[WC] Hf5Ge3 (P63/mcm), Ti substituting for Hf (8-fold site), 10% Ti: near-Fermi-level density of states (DOS, window half-width ≈ 0.4 eV) = 0.528 states/eV per atom